DFT results

Q: What does r2SCAN+rVV10 give for the reaction C6H11O* + H2O → C6H12O + OH* at a full inhibitor layer of 3-hexyne (bound by hexyne + H* → C6H11*; 2.7 per nm²) on amorphous WO3 with 4.1 OH per nm² (a model of tungsten's native oxide) (1.46 nm² cell) (remark: one patch of a glass that a learned potential made)?
A: The O-W distance of the bond formed in the reaction, in the product geometry is 1.86 Å.